Simulation summary

G0W0@ωB97X-D3(BJ)//ωB97X-D3(BJ) predicts that gaseous WCl2Br3 (name: tribromodichlorotungsten) (remark: not checked against measurements) has an electron binding energy of occupied level 1, numbered downward from the highest with degenerate levels taken together of 8.5 eV, an electron binding energy of occupied level 2, numbered downward from the highest with degenerate levels taken together of 10.1 eV, an electron binding energy of occupied level 3, numbered downward from the highest with degenerate levels taken together of 10.3 eV, an electron binding energy of occupied level 4, numbered downward from the highest with degenerate levels taken together of 10.9 eV, an electron binding energy of occupied level 5, numbered downward from the highest with degenerate levels taken together of 11.1 eV and an electron binding energy of occupied level 6, numbered downward from the highest with degenerate levels taken together of 11.3 eV.

G0W0@ωB97X-D3(BJ)//ωB97X-D3(BJ) gives gaseous CoCp(C4H6) (name: (butadiene)(cyclopentadienyl)cobalt) (remark: not checked against measurements) an electron binding energy of occupied level 1, numbered downward from the highest with degenerate levels taken together of 7.2 eV, an electron binding energy of occupied level 2, numbered downward from the highest with degenerate levels taken together of 7.6 eV, an electron binding energy of occupied level 3, numbered downward from the highest with degenerate levels taken together of 8.1 eV, an electron binding energy of occupied level 4, numbered downward from the highest with degenerate levels taken together of 8.6 eV, an electron binding energy of occupied level 5, numbered downward from the highest with degenerate levels taken together of 8.7 eV and an electron binding energy of occupied level 6, numbered downward from the highest with degenerate levels taken together of 9.1 eV.

G0W0@ωB97X-D3(BJ)//ωB97X-D3(BJ) predicts that gaseous RuH(PF3) (name: hydrido(trifluorophosphine)ruthenium) (remark: not checked against measurements) has an electron binding energy of occupied level 1, numbered downward from the highest with degenerate levels taken together of 7.9 eV, an electron binding energy of occupied level 2, numbered downward from the highest with degenerate levels taken together of 8.4 eV, an electron binding energy of occupied level 3, numbered downward from the highest with degenerate levels taken together of 8.5 eV, an electron binding energy of occupied level 4, numbered downward from the highest with degenerate levels taken together of 8.8 eV, an electron binding energy of occupied level 5, numbered downward from the highest with degenerate levels taken together of 9.3 eV and an electron binding energy of occupied level 6, numbered downward from the highest with degenerate levels taken together of 11.4 eV.

G0W0@ωB97X-D3(BJ)//ωB97X-D3(BJ) predicts that gaseous InCl3(NCMe) (name: (acetonitrile)trichloroindium) has an electron binding energy of occupied level 1, numbered downward from the highest with degenerate levels taken together of 11.0 eV.

G0W0@ωB97X-D3(BJ)//ωB97X-D3(BJ) gives gaseous Mo(NtBu)2Me2 (name: bis(tert-butylimido)dimethylmolybdenum) (remark: not checked against measurements) an electron binding energy of occupied level 1, numbered downward from the highest with degenerate levels taken together of 8.5 eV, an electron binding energy of occupied level 2, numbered downward from the highest with degenerate levels taken together of 8.7 eV, an electron binding energy of occupied level 3, numbered downward from the highest with degenerate levels taken together of 9.9 eV, an electron binding energy of occupied level 4, numbered downward from the highest with degenerate levels taken together of 10.3 eV, an electron binding energy of occupied level 5, numbered downward from the highest with degenerate levels taken together of 10.3 eV and an electron binding energy of occupied level 6, numbered downward from the highest with degenerate levels taken together of 11.8 eV.

G0W0@ωB97X-D3(BJ)//ωB97X-D3(BJ) predicts that gaseous Cr(C2H4)(CO)5 (name: pentacarbonyl(ethylene)chromium) (remark: not checked against measurements) has an electron binding energy of occupied level 1, numbered downward from the highest with degenerate levels taken together of 7.7 eV, an electron binding energy of occupied level 2, numbered downward from the highest with degenerate levels taken together of 8.0 eV, an electron binding energy of occupied level 3, numbered downward from the highest with degenerate levels taken together of 11.1 eV, an electron binding energy of occupied level 4, numbered downward from the highest with degenerate levels taken together of 13.6 eV, an electron binding energy of occupied level 5, numbered downward from the highest with degenerate levels taken together of 13.8 eV and an electron binding energy of occupied level 6, numbered downward from the highest with degenerate levels taken together of 14.0 eV.

G0W0@ωB97X-D3(BJ)//ωB97X-D3(BJ) gives gaseous TaHF (name: fluorohydridotantalum) (remark: not checked against measurements; a ground state's spin is unsure) an electron binding energy of occupied level 1, numbered downward from the highest with degenerate levels taken together of 7.7 eV, an electron binding energy of occupied level 2, numbered downward from the highest with degenerate levels taken together of 8.5 eV, an electron binding energy of occupied level 3, numbered downward from the highest with degenerate levels taken together of 11.0 eV, an electron binding energy of occupied level 4, numbered downward from the highest with degenerate levels taken together of 11.4 eV, an electron binding energy of occupied level 5, numbered downward from the highest with degenerate levels taken together of 15.3 eV and an electron binding energy of occupied level 6, numbered downward from the highest with degenerate levels taken together of 16.0 eV.

G0W0@ωB97X-D3(BJ)//ωB97X-D3(BJ) predicts that gaseous Te(OH)(OEt) (name: ethoxo(hydroxo)tellurium) has an electron binding energy of occupied level 1, numbered downward from the highest with degenerate levels taken together of 8.2 eV.

G0W0@ωB97X-D3(BJ)//ωB97X-D3(BJ) gives gaseous V(SH)4 (name: tetrakis(sulfanyl)vanadium) (remark: not checked against measurements) an electron binding energy of occupied level 1, numbered downward from the highest with degenerate levels taken together of 9.2 eV, an electron binding energy of occupied level 2, numbered downward from the highest with degenerate levels taken together of 9.7 eV, an electron binding energy of occupied level 3, numbered downward from the highest with degenerate levels taken together of 10.6 eV, an electron binding energy of occupied level 4, numbered downward from the highest with degenerate levels taken together of 10.7 eV, an electron binding energy of occupied level 5, numbered downward from the highest with degenerate levels taken together of 10.8 eV and an electron binding energy of occupied level 6, numbered downward from the highest with degenerate levels taken together of 10.9 eV.

G0W0@ωB97X-D3(BJ)//ωB97X-D3(BJ) predicts that gaseous FeS2 (name: iron disulfide) (remark: not checked against measurements; a ground state's spin is unsure; spin-contaminated) has an electron binding energy of occupied level 1, numbered downward from the highest with degenerate levels taken together of 9.7 eV, an electron binding energy of occupied level 2, numbered downward from the highest with degenerate levels taken together of 9.8 eV, an electron binding energy of occupied level 3, numbered downward from the highest with degenerate levels taken together of 10.3 eV, an electron binding energy of occupied level 4, numbered downward from the highest with degenerate levels taken together of 10.5 eV, an electron binding energy of occupied level 5, numbered downward from the highest with degenerate levels taken together of 10.9 eV and an electron binding energy of occupied level 6, numbered downward from the highest with degenerate levels taken together of 11.1 eV.

G0W0@ωB97X-D3(BJ)//ωB97X-D3(BJ) predicts that gaseous YCl2(SMe) (name: dichloro(methanethiolato)yttrium) (remark: not checked against measurements) has an electron binding energy of occupied level 1, numbered downward from the highest with degenerate levels taken together of 9.5 eV, an electron binding energy of occupied level 2, numbered downward from the highest with degenerate levels taken together of 9.9 eV, an electron binding energy of occupied level 3, numbered downward from the highest with degenerate levels taken together of 11.7 eV, an electron binding energy of occupied level 4, numbered downward from the highest with degenerate levels taken together of 11.9 eV, an electron binding energy of occupied level 5, numbered downward from the highest with degenerate levels taken together of 12.1 eV and an electron binding energy of occupied level 6, numbered downward from the highest with degenerate levels taken together of 12.6 eV.

G0W0@ωB97X-D3(BJ)//ωB97X-D3(BJ) gives gaseous Si(OMe)3(OiPr) (name: isopropoxytrimethoxysilane) an electron binding energy of occupied level 1, numbered downward from the highest with degenerate levels taken together of 10.6 eV, an electron binding energy of occupied level 2, numbered downward from the highest with degenerate levels taken together of 10.9 eV, an electron binding energy of occupied level 3, numbered downward from the highest with degenerate levels taken together of 11.3 eV, an electron binding energy of occupied level 4, numbered downward from the highest with degenerate levels taken together of 11.6 eV, an electron binding energy of occupied level 5, numbered downward from the highest with degenerate levels taken together of 12.0 eV and an electron binding energy of occupied level 6, numbered downward from the highest with degenerate levels taken together of 12.3 eV.

G0W0@ωB97X-D3(BJ)//ωB97X-D3(BJ) gives gaseous In(MeCp)Me2 (name: dimethyl(methylcyclopentadienyl)indium) an electron binding energy of occupied level 1, numbered downward from the highest with degenerate levels taken together of 7.8 eV.

G0W0@ωB97X-D3(BJ)//ωB97X-D3(BJ) predicts that gaseous AlCpCl2 (name: dichloro(cyclopentadienyl)aluminium) has an electron binding energy of occupied level 1, numbered downward from the highest with degenerate levels taken together of 9.6 eV.

G0W0@ωB97X-D3(BJ)//ωB97X-D3(BJ) gives gaseous IF3 (name: iodine trifluoride) an electron binding energy of occupied level 1, numbered downward from the highest with degenerate levels taken together of 11.3 eV, an electron binding energy of occupied level 2, numbered downward from the highest with degenerate levels taken together of 13.7 eV, an electron binding energy of occupied level 3, numbered downward from the highest with degenerate levels taken together of 14.6 eV, an electron binding energy of occupied level 4, numbered downward from the highest with degenerate levels taken together of 15.1 eV, an electron binding energy of occupied level 5, numbered downward from the highest with degenerate levels taken together of 15.5 eV and an electron binding energy of occupied level 6, numbered downward from the highest with degenerate levels taken together of 16.5 eV.

G0W0@ωB97X-D3(BJ)//ωB97X-D3(BJ) predicts that gaseous Fe(NO) (name: nitrosyliron) (remark: not checked against measurements; a ground state's spin is unsure; spin-contaminated) has an electron binding energy of occupied level 1, numbered downward from the highest with degenerate levels taken together of 7.4 eV, an electron binding energy of occupied level 2, numbered downward from the highest with degenerate levels taken together of 8.9 eV, an electron binding energy of occupied level 3, numbered downward from the highest with degenerate levels taken together of 9.1 eV, an electron binding energy of occupied level 4, numbered downward from the highest with degenerate levels taken together of 11.6 eV, an electron binding energy of occupied level 5, numbered downward from the highest with degenerate levels taken together of 12.2 eV and an electron binding energy of occupied level 6, numbered downward from the highest with degenerate levels taken together of 12.6 eV.

G0W0@ωB97X-D3(BJ)//ωB97X-D3(BJ) gives gaseous Rh(CNMe) (name: (methyl isocyanide)rhodium) (remark: not checked against measurements) an electron binding energy of occupied level 1, numbered downward from the highest with degenerate levels taken together of 6.3 eV, an electron binding energy of occupied level 2, numbered downward from the highest with degenerate levels taken together of 7.0 eV, an electron binding energy of occupied level 3, numbered downward from the highest with degenerate levels taken together of 7.5 eV, an electron binding energy of occupied level 4, numbered downward from the highest with degenerate levels taken together of 8.0 eV, an electron binding energy of occupied level 5, numbered downward from the highest with degenerate levels taken together of 8.7 eV and an electron binding energy of occupied level 6, numbered downward from the highest with degenerate levels taken together of 12.4 eV.

G0W0@ωB97X-D3(BJ)//ωB97X-D3(BJ) predicts that gaseous TiPh(OMe)3 (name: trimethoxo(phenyl)titanium) (remark: not checked against measurements) has an electron binding energy of occupied level 1, numbered downward from the highest with degenerate levels taken together of 8.7 eV, an electron binding energy of occupied level 2, numbered downward from the highest with degenerate levels taken together of 9.2 eV, an electron binding energy of occupied level 3, numbered downward from the highest with degenerate levels taken together of 10.4 eV, an electron binding energy of occupied level 4, numbered downward from the highest with degenerate levels taken together of 10.8 eV, an electron binding energy of occupied level 5, numbered downward from the highest with degenerate levels taken together of 11.2 eV and an electron binding energy of occupied level 6, numbered downward from the highest with degenerate levels taken together of 11.7 eV.

G0W0@ωB97X-D3(BJ)//ωB97X-D3(BJ) gives gaseous SnCl3(dmae) (name: trichloro(2-dimethylaminoethoxo)tin) an electron binding energy of occupied level 1, numbered downward from the highest with degenerate levels taken together of 10.6 eV.

G0W0@ωB97X-D3(BJ)//ωB97X-D3(BJ) gives gaseous AsH2Br (name: bromoarsine) an electron binding energy of occupied level 1, numbered downward from the highest with degenerate levels taken together of 10.0 eV, an electron binding energy of occupied level 2, numbered downward from the highest with degenerate levels taken together of 10.7 eV, an electron binding energy of occupied level 3, numbered downward from the highest with degenerate levels taken together of 11.7 eV, an electron binding energy of occupied level 4, numbered downward from the highest with degenerate levels taken together of 13.1 eV and an electron binding energy of occupied level 5, numbered downward from the highest with degenerate levels taken together of 13.8 eV.

G0W0@ωB97X-D3(BJ)//ωB97X-D3(BJ) predicts that gaseous SbMe2(NEtMe) (name: (ethylmethylamido)dimethylantimony) has an electron binding energy of occupied level 1, numbered downward from the highest with degenerate levels taken together of 8.1 eV.

G0W0@ωB97X-D3(BJ)//ωB97X-D3(BJ) gives gaseous InOCl (name: chlorooxoindium) an electron binding energy of occupied level 1, numbered downward from the highest with degenerate levels taken together of 9.9 eV.

G0W0@ωB97X-D3(BJ)//ωB97X-D3(BJ) gives gaseous MoEtCl4 (name: tetrachloro(ethyl)molybdenum) (remark: not checked against measurements) an electron binding energy of occupied level 1, numbered downward from the highest with degenerate levels taken together of 9.0 eV, an electron binding energy of occupied level 2, numbered downward from the highest with degenerate levels taken together of 10.4 eV, an electron binding energy of occupied level 3, numbered downward from the highest with degenerate levels taken together of 10.8 eV, an electron binding energy of occupied level 4, numbered downward from the highest with degenerate levels taken together of 11.1 eV, an electron binding energy of occupied level 5, numbered downward from the highest with degenerate levels taken together of 11.4 eV and an electron binding energy of occupied level 6, numbered downward from the highest with degenerate levels taken together of 11.7 eV.

G0W0@ωB97X-D3(BJ)//ωB97X-D3(BJ) gives gaseous BCl2(NEt2) (name: dichloro(diethylamino)borane) an electron binding energy of occupied level 1, numbered downward from the highest with degenerate levels taken together of 9.7 eV, an electron binding energy of occupied level 2, numbered downward from the highest with degenerate levels taken together of 11.2 eV, an electron binding energy of occupied level 3, numbered downward from the highest with degenerate levels taken together of 11.7 eV, an electron binding energy of occupied level 4, numbered downward from the highest with degenerate levels taken together of 12.0 eV, an electron binding energy of occupied level 5, numbered downward from the highest with degenerate levels taken together of 12.8 eV and an electron binding energy of occupied level 6, numbered downward from the highest with degenerate levels taken together of 13.0 eV.